(101) surface of α-cristobalite SiO2 with a single-silanol density of 4.9 nm⁻², etch step (*O)3Si(CH3) + HF(g) + H2O(g) → (*O)3SiF + CH4(g) + H2O(g) (HF replacing CH3, with H2O as the proton's relay), simulation box with 1.63 nm² in-plane area | transition-state theory on HSE06-D3(BJ)//r2SCAN+rVV10 (remark: r2SCAN+rVV10 missed its lab check on barriers; a higher saddle may lie on the way; a lower path may exist; other bonds change too) | log10 of the rate constant of crossing the barrier in s⁻¹ (from the adsorbed state, 25 °C) -25.7 | log10 of the rate constant of crossing the barrier in s⁻¹ (from the adsorbed state, 250 °C) -9.7 | log10 of the rate constant of crossing the barrier in s⁻¹ (from the adsorbed state, 600 °C) -1.2
HfN (Fm-3m), Zr on Hf's site at the coherent twin boundary through the cations on (111) | RPBE on r2SCAN geometries (remark: not checked against measurements; the reference site may not be converged) | segregation energy (on the site nearest the fault plane, negative if bound) -0.022 eV
amorphous In-Ga-Zn oxide (In:Ga:Zn = 5:1:6), O atom (bonded to 1 In and 3 Zn; 3.25 Å from the defect) at interstitial H (charge +1; as a hydroxyl; nearest metals In at 2.4 Å, Zn at 2.5 Å, In at 2.6 Å, In at 2.7 Å and In at 3.0 Å) | HSE06 on r2SCAN geometries (remark: such values missed their lab check; a learned potential made the glass) | quadrupole coupling C_Q of ¹⁷O 2.49 MHz
amorphous GeSe2, reaction Ge-Se + HCl → Ge-Cl + H-Se of one molecule with one Ge-Se bond, at one 2.36 Å bond picked as typical, with the attacked Ge bonded to 4 Se, and the leaving Se to 2 Ge at an angle of 102° to the bond | PBE0-D3(BJ) on r2SCAN+rVV10 geometries (remark: not checked against measurements; a learned potential made the glass) | energy of the molecule beside the bond before it reacts (relative to the free gas and the empty glass) 0.33 eV
alpha-Al2O3 (R-3c), C_O center, μ_tot(q = +2) = 0 μB, μ_tot(q = +1) = 1 μB | HSE06 + one-dimensional multiphonon theory (remark: it has rearranged away from the named sites; a lower electronic state was found; one charge is never the lowest (negative U); the carrier changes its orbital on the way; depends on where the coupling is taken; such values missed their lab check badly, and real capture can be far faster) | direct multiphonon capture cross-section at 300 K (hole capture at charge +1) 4.5e-21 cm² | direct multiphonon capture cross-section at 150 K (hole capture at charge +1) 4.4e-22 cm² | direct multiphonon capture cross-section at 450 K (hole capture at charge +1) 1.6e-20 cm² | direct multiphonon capture coefficient at 300 K (hole capture at charge +1) 3.5e-14 cm³/s | activation energy of the capture cross-section near 300 K (hole capture at charge +1) 0.08 eV
interstitial oxygen near the interface between amorphous HfO2 and the underlying amorphous In3GaZn2O8, 4.3 Å into the amorphous In3GaZn2O8 layer from interface #2, charge-+2 geometry bonded to 1 In + 2 O, charge--2 geometry bonded to 3 In + 1 Zn | DFT-HSE06 (remark: one site in one model; a metastable level; the glass itself may hold the carrier; includes a wider rearrangement of the stack; not converged with the cell's size; this method missed its lab check; includes rebonding) | vertical level above valence band of amorphous In3GaZn2O8 (charge -1 to -2) 2.49 eV | relaxation energy after the vertical transition (charge -1 to -2) 1.62 eV | mass-weighted displacement ΔQ between the charge states (-1/-2) 9.2 amu^½ Å
monoclinic HfO2 (P21/c), Si on Hf's site next to W on Hf's site, charge +1, spin 1/2, about C1 symmetry, nucleus: O with 1 W at 1.91 Å and 2 Hf at 2.23 to 2.28 Å, 1.91 Å from the atom with the most spin | DFT-HSE06 | isotropic ¹⁷O hyperfine coupling a 1.76 MHz | axial ¹⁷O hyperfine coupling b (A∥ = a + 2b) -5.38 MHz | quadrupole coupling eQVzz/h of ¹⁷O 2.12 MHz | field-gradient asymmetry η 0.89 | net spin on the atom (in its Voronoi cell) 0.024 electrons | net p spin on the atom (in its PAW sphere) 0.002 electrons
cubic In2O3, Si_In–Ge_In pair, charge +2, C1 symmetry, local vibrational mode: the 5th highest of 5 found about its light atoms, mostly of atoms other than the defect's Si | DFT-r2SCAN (remark: its lab check passed, but had no case like this) | harmonic wavenumber 688 cm-1 | harmonic wavenumber (³⁰Si in place of ²⁸Si at the defect's Si) 686 cm-1
MgZn7Se8 (F-43m), Bi on Mg's site, an ordered alloy, with the pure elements as reservoirs | r2SCAN with HSE06 band edges (remark: not checked against measurements) | formation energy with Fermi level in mid gap 3.45 eV | most stable charge with Fermi level in mid gap 1 e
RuSi (Pm-3m), Rh diffusing by the vacancy mechanism, substituting for Ru, as a complex with a vacant Ru site | RPBE on r2SCAN geometries (remark: the same calculation in r2SCAN missed its lab check; an upper bound; sensitive to the numerical settings) | activation energy of diffusion at a fixed vacancy concentration 3.49 eV
alpha-GaN, V_N–Mn_Ga pair, charge -1, spin 2, about C1 symmetry, nucleus: N with 4 Ga at 1.92 to 1.96 Å, 3.64 Å from the atom with the most spin | r2SCAN on HSE06 geometries (remark: may be spin-contaminated) | quadrupole coupling eQVzz/h of ¹⁴N -0.20 MHz | net spin on the atom (in its Voronoi cell) -0.021 electrons
MgZnSe2 (P-4m2), As_Se center, ordered phase of the alloy | r2SCAN+rVV10 with HSE06 band edges (remark: a charge may not be stable; the host's gap may be too narrow; this method missed its lab check) | transition level above valence band (+2/+1) 0.20 eV | transition level below conduction band (+2/+1) 2.75 eV | transition level above valence band (+1/0) 0.26 eV | transition level below conduction band (+1/0) 2.69 eV
TS of the protolysis IrF6(g) + CH3C(O)OH(g) → Ir(CH3C(O)O)F5(g) + HF(g), quartet spin surface | ωB97X-D3(BJ) | H-F distance (forming bond) 0.95 Å | H-F Mayer bond order (forming bond) 0.90
indium zinc oxide (amorphous, 1 In per 5 Zn), O atom (neighbours Zn at 1.95 Å (which has 4 O), Zn at 2.04 Å (5 O), Zn at 2.05 Å (4 O), Zn at 2.11 Å (4 O); 1.92 Å from the defect) at an O vacancy (charge +2; the missing O was bonded to 4 Zn; nearest metals Zn at 1.9 Å, Zn at 2.0 Å, Zn at 2.1 Å, Zn at 2.5 Å and Zn at 2.9 Å), 1 eV broadening, energies calibrated against the measured ZnO peak | r2SCAN with half a core hole (remark: such values missed their lab check; a learned potential made the glass) | onset of the O K-edge absorption (where the cross-section reaches 0.25 Mb) 531.86 eV | centroid of the O K-edge absorption (over 528 to 548 eV) 538.38 eV | peak energy of the O K-edge absorption (1st of 2 peaks) 535.5 eV | peak energy of the O K-edge absorption (2nd of 2 peaks) 542.7 eV
Ti-doped t-HfO2 (P42/nmc, 12.5% Ti on cation sites), epitaxial constraint: polar phase (001), biaxial strain +2%, orientation of lowest energy for this phase, 1 SQS, Hf28Ti4O64 | HSE06 on r2SCAN+rVV10 geometries (remark: not checked against measurements; the tetragonal cell is distorted, and is tetragonal only on average) | calculated band gap (counting any defect levels) 5.02 eV
baddeleyite (ZrO2), Sr_Zr–F_O pair, charge 0, spin 1/2, on the O site with 3 Zr at a mean 2.09 Å, about C1 symmetry, nucleus: O with 1 O at 2.09 Å and 4 Zr at 2.21 to 2.44 Å, 2.09 Å from the atom with the most spin | r2SCAN on HSE06 geometries (remark: this charge is never the stable one) | quadrupole coupling eQVzz/h of ¹⁷O -6.19 MHz | net spin on the atom (in its Voronoi cell) 0.408 electrons
adsorbate-free hexagonal La2O3(0001), intact adsorbed HfCl4, θ = 0.83 nm⁻² | r2SCAN on r2SCAN+rVV10 geometries | shift of the vacuum level by the adsorbate (relative to the adsorbate-free surface) 0.98 eV
TiSi2 (Cmcm), V_Ti–C_i pair | DFT-r2SCAN (remark: only metastable, as the same atoms are lower as a pair) | relaxation volume (216-site supercell) 1.9 Å³ | distance from the defect atom to the nearest Si atom 1.83 Å | distance from the C defect atom to the center of the vacant site 1.62 Å | Bader charge of the C defect atom -2.59 e
individual Ge atom on an uncovered TiC(100) substrate | RPBE (remark: the same calculation in r2SCAN+rVV10 missed its lab check on barriers) | hopping diffusion barrier in the easiest direction 0.113 eV
a-Al2O3 with Ru(0001) top and bottom electrodes, Ru atom (bonded to 9 Ru at 2.54 to 2.78 Å and 2 Al at 2.61 to 3.08 Å; in the electrode's outer plane) in a stack | DFT-r2SCAN (remark: one small model of the interface; the stack has a lower, rebuilt form) | Bader charge of Ru (ground state) -0.30 e
slab of Ge(111) whose top-layer atoms are each capped with one H, etch step (*Ge)SiH(OH)2 + HCl(g) → *GeH + SiHCl(OH)2(g) (HCl breaking the last Si-Ge back bond), simulation box with 1.25 nm² in-plane area | HSE06-D3(BJ)//r2SCAN+rVV10 (remark: its k-points omit Γ, so the gap may be too wide) | lowest unoccupied level of the slab (after the step, with any gaseous product gone, relative to vacuum) -3.05 eV
gaseous CrI3, name: chromium triiodide | r2SCAN-D4//ωB97X-D3(BJ) (remark: not checked against measurements; this method's vertical and adiabatic electronic energies are in an impossible order, so at least one is poor) | adiabatic ionization energy (the cation is rearranged) 9.27 eV
hydroxylated β-Ga2O3(010), with 5.8 terminal OH and 5.8 bridging OH per nm², etch step *Ga + *OH + HF(g) + NH3(g) → *Ga-F + H2O(g) + NH3(g) (HF turning OH into H2O, with NH3 as the proton's relay), 1.37 nm² cell | r2SCAN+rVV10 | length of the new Ga-F bond in the product 1.86 Å
the reaction Si3H8* → SiH3SiH2* + SiH3* on Co/Si-terminated CoSi(100) precovered with 1.3 iPr-amd per nm², 1.56 nm² cell, iPr-amd: N,N'-diisopropylacetamidinate | optB88-vdW//rev-vdW-DF2 (remark: the same calculation in rev-vdW-DF2 missed its lab check on clean surfaces' barriers) | reverse activation barrier from the separately adsorbed products 1.10 eV | energy of the transition state relative to the gas-phase reactant -2.57 eV
the reaction AlCl3* + NiCl2* → AlCl4* + NiCl* on Al-terminated Ni2Al3(10-11) | optB88-vdW//rev-vdW-DF2 (remark: the same calculation in rev-vdW-DF2 missed its lab check) | activation barrier from the separately adsorbed reactants 1.11 eV
amorphous CaMgSi2O6, one N2 molecule, at one cell's bottleneck, in a ring of 1 Ca, 1 Mg, 4 Si and 6 O atoms, centred 1.71 Å from the nearest atom of the undisturbed glass, closest contact N to Ca 2.47 Å | r2SCAN+rVV10 (remark: not checked against measurements; a learned potential made the glass; bonds of the glass change) | barrier to permeation (highest point of the easiest path through the glass, relative to the free gas) 1.92 eV | barrier to diffusion (highest point of the easiest path through the glass, relative to the lowest site) 1.43 eV | zero-point correction to the barrier to permeation 0.06 eV
Zn2SnO4 (P4122) with 12.5% Ce substitution for Zn (3.1×10²¹ cm⁻³), ordered array of neutral impurities, 4 nearest-neighbor O, pure host's r2SCAN lattice, spin-orbit coupling neglected | LAK on r2SCAN geometries (remark: not checked against measurements) | Fermi level above the conduction band edge 1.762 eV
amorphous InGaZnO4 of low density (5.24 g/cm³), O atom (neighbours Ga at 1.83 Å (which has 4 O), In at 1.99 Å (4 O), Zn at 2.04 Å (4 O); 2.85 Å from the defect) at an O vacancy (charge 0; the missing O was bonded to 2 In and 1 Zn; nearest metals In at 1.8 Å, Zn at 2.1 Å, In at 2.5 Å, Ga at 3.1 Å and Ga at 3.6 Å), 1 eV broadening, energy scale calibrated to ZnO's measured peak | r2SCAN with half a core hole (remark: not checked against measurements; a learned potential made the glass) | peak cross-section of the O K-edge absorption (1st of 4 peaks) 0.48 Mb | peak cross-section of the O K-edge absorption (2nd of 4 peaks) 1.07 Mb | peak cross-section of the O K-edge absorption (3rd of 4 peaks) 0.80 Mb | peak cross-section of the O K-edge absorption (4th of 4 peaks) 0.75 Mb
indium zinc oxide (amorphous, 1 In per 3 Zn), O atom (bonded to 1 In and 3 Zn; 3.79 Å from the defect) at an O vacancy holding one H (charge -1; as H on metal; the missing O was bonded to 2 In and 2 Zn; nearest metals Zn at 2.1 Å, In at 2.2 Å, In at 2.3 Å, Zn at 2.8 Å and Zn at 3.0 Å) | DFT-r2SCAN (remark: not checked against measurements; a learned potential made the glass; it may ionize in a larger cell; metals trap two of the electrons, and in HSE06 such forms are almost never as stable as charge +1; without the cell's charged background, about 0.2 eV higher per unit of positive charge; with the core hole its sign may differ) | initial-state O 1s binding-energy shift (relative to its element's mean in the defect-free film) -0.57 eV | initial-state O 1s binding-energy shift (relative to the same atom without the defect) -0.02 eV
clean W(110), ordered monolayer of the sulfonic acid C18H38O3S (R-SO3H → RSO3* + ½ H2, R = octadecyl), 4.04 molecules/nm², 2 per cell | optB88-vdW on rev-vdW-DF2 geometries (remark: not checked against measurements) | reaction energy per molecule (from the uncoated surface and the gas, negative if favourable) -4.53 eV
bare wurtzite ZnO(10-10) surface, F atom (in F5Mo; bonded to Mo, and to Zn of the surface; F-Mo 2.09 Å, F-surface Zn 1.94 Å) of reacted MoF6 (split into F5MoO (with O from the slab, on Zn) and F (on Zn)), θ = 0.75 nm⁻² | HSE06 ΔSCF on r2SCAN+rVV10 geometries (remark: not checked against measurements; other products may be lower) | core-level F 1s binding-energy shift (relative to F bonded to Mo in gaseous MoF6) -3.51 eV
indium zinc oxide (amorphous, 1 In per 2 Zn), O atom (neighbours Zn at 2.02 Å (which has 5 O), Zn at 2.13 Å (5 O), In at 2.17 Å (5 O), In at 2.19 Å (5 O); 2.45 Å from the defect) at an O vacancy (charge 0; the missing O was bonded to 2 In and 3 Zn; nearest metals Zn at 2.0 Å, In at 2.0 Å, Zn at 2.1 Å, In at 2.2 Å and Zn at 2.5 Å), 1 eV broadening, energies calibrated against the measured ZnO peak | LAK with a full core hole on r2SCAN geometries (remark: such values missed their lab check; a learned potential made the glass; it may ionize in a larger cell) | onset of the O K-edge absorption (where the cross-section reaches 0.25 Mb) 531.29 eV | centroid of the O K-edge absorption (over 528 to 548 eV) 538.52 eV | peak energy of the O K-edge absorption (1st of 2 peaks) 533.4 eV | peak energy of the O K-edge absorption (2nd of 2 peaks) 540.2 eV